DFT results

CeNi2Si2 (I4/mmm) | WC | density of states N(E) averaged over approximately EF ± 0.2 eV: 1.075 states/eV per atom
ScInSe2Te, sheet | MS2 (remark: doubtful) | IP: 5.1 eV
high-temperature clinoenstatite (magnesium metasilicate), +0.5% isotropic strain within the (010) plane | DFT (PBE) | a: 9.560 Å | cell length b: 8.908 Å | cell parameter along the c axis: 5.082 Å | crystallographic density Dx: 3.163 g cm⁻³ | mean nearest-neighbour distance: 1.717 Å | shortest O–neighbor distance in the first coordination shell: 1.606 Å [lab value: unstrained MgSiO3 (enstatite, Pbca): density 3.19 g/cm³ (initial density before shock)]
NbVW2 (P2/m, No. 10), -1.2% strain applied along the [010] axis | SevenNet-l3i5 (machine-learned potential) | volume: 16 Å3/atom
hexagonal LaH3O3 | DFT (PBE) | volume: 10 Å3/atom
calcium titanium trioxide (R-3, No. 148) | hybrid DFT (HSE06) | calculated energy band gap: 5.4 eV [lab value: CaTiO3 (Pnma): band gap 3.6 eV (approximate)]
ordered Ge0.5Si0.5O2 (Pc, No. 7), +1.5% isotropic strain within the (001) plane | PBE0@PBE | calculated minimum vertical band gap: 7.493 eV
MoPb2 (P6222, No. 180) | DFT (r2SCAN) | elastic constant C44: 47.17 GPa | ν (Hill average): 0.307 | longitudinal wave velocity of the polycrystalline aggregate: 3.510 km/s | shear sound speed (polycrystalline): 1.851 km/s | Debye temperature from elastic constants: 219.6 K
LiNbO3 (C2/m), +1.6% uniaxial strain along [010] | HSE06@PBE | calculated energy band gap: 5.6 eV [lab value: unstrained LiNbO3 (R3c): band gap 4.0 eV (approximate value)]
ordered Na0.75Li0.25I (P-43m, No. 215) | MACE-MPA-0 (machine-learned potential) | K0: 13 GPa
2H-SiC (P63mc) | DFT (r2SCAN) (remark: doubtful: it includes the strain energy of another functional's geometry) | E_form: -0.4 eV per atom [lab value: SiC (3C, F-43m): formation enthalpy -62.7 kJ/mol, or -0.325 eV/atom (298 K)]
Bi2O2Se (I4/mmm), +4.5% uniaxial strain along [001], other dimensions held | HSE06@PBE | calculated energy band gap: 1.2 eV
ordered In0.5Ga1.5O3 (Cm, No. 8) | DFT (r2SCAN) | conduction-band effective mass: 0.23 m_e
Ge2SiN4 (Pm, No. 6) | DFT (PBE) | calculated energy band gap: 2.9 eV
HfTiS4 (P-3m1), +2.4% uniaxial strain along [0001] | r²SCAN+rVV10 | volume: 21 Å3/atom
ordered Ga0.75Al0.25As (P3m1, No. 156), under 2 GPa pressure | DFT (PBE) | conduction-band effective mass: 0.05 m_e